| crystal | symmetry | system | functional | result |
|---|---|---|---|---|
| HfCoAl2 | No. 123 | Zr_Hf center, substitution level 1/8 | GGA-PBEsol | density of states within about 0.4 eV of the Fermi level 0.653 states/eV per atom; largest spin moment on one atom 0.299 μB |
| Ca10PbSb5 | No. 38 | well-separated dopants | HSE06 | density of states within about 0.4 eV of the Fermi level 0.212 states/eV per atom |
| Y4AsP2Sb | Cmmm | - | GGA-PBEsol | density of states within about 0.4 eV of the Fermi level 0.140 states/eV per atom; energy of mixing from Y4As3Sb and Y4P3Sb in the Cmmm structure 17.72 meV/atom |
| NbPd9Al2 | P4/mmm | In substituting for Pd (site 2 of 4), 1 in 36 | HSE06 | density of states within about 0.4 eV of the Fermi level 0.148 states/eV per atom |
| iron carbide | No. 182 | neutral C_i center, 24-atom host supercell | GGA-PBEsol | density of states within about 0.4 eV of the Fermi level 0.834 states/eV per atom; spin polarisation near the Fermi level -32.19 %; net spin moment of the cell 30.72 μB; largest spin moment on one atom 1.792 μB |
| MgRh2Si | Fm-3m | - | HSE06 | density of states within about 0.4 eV of the Fermi level 0.218 states/eV per atom |
| Hf3Zr4TiN8 | No. 166 | S_N center (next to 3 Hf and 3 Zr), substitution level 1/16 | GGA-PBEsol | density of states within about 0.4 eV of the Fermi level 0.347 states/eV per atom |
| SrGa3Al4 | No. 123 | Ge_Al center, substitution level 1/16 | r²SCAN | density of states within about 0.4 eV of the Fermi level 0.251 states/eV per atom |
| Hf6Ga2N | No. 123 | - | r²SCAN | density of states within about 0.4 eV of the Fermi level 0.735 states/eV per atom |
| HfTa3C3 | No. 160 | Nb_Ta center (site 3 of 3), substitution level 1/12 | r²SCAN | density of states within about 0.4 eV of the Fermi level 0.381 states/eV per atom |
| Ag5Cu4 | No. 12 | - | HISS | density of states within about 0.4 eV of the Fermi level 0.231 states/eV per atom |
| Mg3ScZr2 | No. 12 | neutral V_Mg center (next to 6 Mg, 4 Sc and 2 Zr), 36-atom host supercell | r²SCAN | density of states within about 0.4 eV of the Fermi level 0.906 states/eV per atom |
| Ga2B5N6As | No. 8 | neutral V_B center (site 3 of 5), 42-atom host supercell | GGA-PBEsol | density of states within about 0.4 eV of the Fermi level 0.113 states/eV per atom |
| Co2AuCuN | No. 123 | - | TASK | density of states within about 0.4 eV of the Fermi level 0.546 states/eV per atom; spin polarisation near the Fermi level -64.67 %; largest spin moment on one atom 1.690 μB |
| Hf2Ti5N7 | No. 166 | - | SCAN+rVV10 | density of states within about 0.4 eV of the Fermi level 0.384 states/eV per atom |
| Sc3In2Te6 | No. 12 | - | r²SCAN+SOC | density of states within about 0.4 eV of the Fermi level 0.253 states/eV per atom |